At the r2SCAN+rVV10 with HSE06 band edges level, orthorhombic InGaN$_{2}$(110) [wurtzite (10-10)] on top of hexagonal YCuO$_{2}$(10$\bar{1}$0) shows a VBO (film relative to the substrate) of -0.236 eV and a CBO (film relative to the substrate) of -2.57 eV. At the r2SCAN+rVV10 with HSE06 band edges level, hexagonal ZnO(10$\bar{1}$0) on top of monoclinic ZnSiO$_{3}$(110) shows a VBO (film relative to the substrate) of 1.40 eV and a CBO (film relative to the substrate) of -1.63 eV. At the r2SCAN+rVV10 with HSE06 band edges level, Fm-3m Ar(110) on P-31m BaSb2O6(10-11) shows a VBO (film relative to the substrate) of -2.56 eV and a CBO (film relative to the substrate) of 2.99 eV. At the r2SCAN+rVV10 with HSE06 band edges level, cubic Xe(111) on top of monoclinic NiPS$_{3}$(001) shows a VBO (film relative to the substrate) of -1.21 eV and a CBO (film relative to the substrate) of 2.76 eV. At the r2SCAN+rVV10 with HSE06 band edges level, orthorhombic InPO$_{4}$(011) on top of 4H SiC(11$\bar{2}$0) shows a VBO (film relative to the substrate) of -1.81 eV and a CBO (film relative to the substrate) of -0.425 eV. At the r2SCAN+rVV10 with HSE06 band edges level, rhombohedral TeO$_{3}$(01$\bar{1}$2) on top of orthorhombic GeAsSe(001) shows a VBO (film relative to the substrate) of -1.93 eV and a CBO (film relative to the substrate) of -1.06 eV. At the r2SCAN+rVV10 with HSE06 band edges level, P63/mmc BaNiO3(10-10) on P42/mnm TiO2(101) shows a VBO (film relative to the substrate) of 0.0962 eV and a CBO (film relative to the substrate) of -0.0815 eV. At the r2SCAN+rVV10 with HSE06 band edges level, R-3c Al2O3(01-12) on Fm-3m PbTe(111), fit 2 shows a VBO (film relative to the substrate) of -3.69 eV and a CBO (film relative to the substrate) of 4.12 eV. According to r2SCAN+rVV10 with HSE06 band edges, cubic LiCl(100) on top of cubic Bi$_{4}$Si$_{3}$O$_{12}$(100) has a VBO (film relative to the substrate) of -0.394 eV and a CBO (film relative to the substrate) of 2.67 eV. According to r2SCAN+rVV10 with HSE06 band edges, Fm-3m BaF2(111) on C2/c Bi2Se3O10(110) has a VBO (film relative to the substrate) of -1.46 eV and a CBO (film relative to the substrate) of 2.68 eV. At the r2SCAN+rVV10 with HSE06 band edges level, Pbam PbZrO3(001) on C2/m Ga2O3(100) shows a VBO (film relative to the substrate) of 1.26 eV and a CBO (film relative to the substrate) of 0.628 eV. According to r2SCAN+rVV10 with HSE06 band edges, P-3m1 MgO2H2(0001) on C2/m MnPS3(001) has a VBO (film relative to the substrate) of 1.20 eV and a CBO (film relative to the substrate) of 4.75 eV. At the r2SCAN+rVV10 with HSE06 band edges level, cubic NaF(100) on top of tetragonal Cs$_{2}$HgO$_{2}$(001) shows a VBO (film relative to the substrate) of -3.01 eV and a CBO (film relative to the substrate) of 2.42 eV. At the r2SCAN+rVV10 with HSE06 band edges level, Fm-3m LiCl(100) on R-3m KPrO2(10-14) (remark: 4f levels left out) shows a VBO (film relative to the substrate) of -0.917 eV and a CBO (film relative to the substrate) of 1.95 eV. According to r2SCAN+rVV10 with HSE06 band edges, rhombohedral RbSmO$_{2}$(0001) on top of orthorhombic Zn$_{2}$SnO$_{4}$(101) [spinel (111)] (remark: 4f levels left out) has a VBO (film relative to the substrate) of 1.30 eV and a CBO (film relative to the substrate) of 3.37 eV. According to r2SCAN+rVV10 with HSE06 band edges, trigonal MgCl$_{2}$(0001) on top of trigonal Ge$_{2}$Sb$_{2}$Te$_{5}$(0001) has a VBO (film relative to the substrate) of -4.35 eV and a CBO (film relative to the substrate) of 2.32 eV. According to r2SCAN+rVV10 with HSE06 band edges, hexagonal Ba$_{4}$Ta$_{2}$O$_{9}$(10$\bar{1}$0) on top of tetragonal TaBO$_{4}$(100), fit 2 has a VBO (film relative to the substrate) of 0.968 eV and a CBO (film relative to the substrate) of 1.27 eV. At the r2SCAN+rVV10 with HSE06 band edges level, cubic CdO(100) on top of tetragonal Zr$_{3}$GeO$_{8}$(001) shows a VBO (film relative to the substrate) of 1.77 eV and a CBO (film relative to the substrate) of -3.07 eV. According to r2SCAN+rVV10 with HSE06 band edges, hexagonal BN(0001) on top of trigonal Ge$_{2}$Sb$_{2}$Te$_{5}$(0001) has a VBO (film relative to the substrate) of -1.91 eV and a CBO (film relative to the substrate) of 3.27 eV. According to r2SCAN+rVV10 with HSE06 band edges, F-43m InSb(110) on Pnnm In4Te3(010) has a VBO (film relative to the substrate) of 0.284 eV. According to r2SCAN+rVV10 with HSE06 band edges, monoclinic AlWO$_{4}$(20$\bar{1}$) on top of rhombohedral MoS$_{2}$(0001) has a VBO (film relative to the substrate) of -1.60 eV and a CBO (film relative to the substrate) of -0.679 eV. At the r2SCAN+rVV10 with HSE06 band edges level, tetragonal WO$_{3}$(001) on top of tetragonal SnO(001) shows a VBO (film relative to the substrate) of -2.00 eV and a CBO (film relative to the substrate) of -0.579 eV. According to r2SCAN+rVV10 with HSE06 band edges, hexagonal CdSe(0001)A on top of rhombohedral Bi$_{2}$Te$_{2}$Se(0001) has a VBO (film relative to the substrate) of 0.117 eV and a CBO (film relative to the substrate) of 1.28 eV. According to r2SCAN+rVV10 with HSE06 band edges, cubic K$_{2}$Te(110) on top of cubic PbTiO$_{3}$(110) has a VBO (film relative to the substrate) of 1.13 eV and a CBO (film relative to the substrate) of 1.20 eV.